First-principles data

* C10H20CaN2O8S2 (011) [#2], O-terminated, with 2 H beneath: r2SCAN+rVV10 specific surface energy 0.25 J m-2
* Co4Ir5 [Immm], (010) surface, ending in Ir (out of Co2Ir) over 2 Co (out of Co2Ir), 3 Ir, Co2Ir, Co2Ir and 3 Ir: DFT-r2SCAN specific surface energy 2.52 J m-2